Calculated properties

formula & space group & method & surface formation energy [J/m^2] \\
\hline
Ti₅NbC₃(021) slab & #12 & r2SCAN+rVV10 & 3.0 \\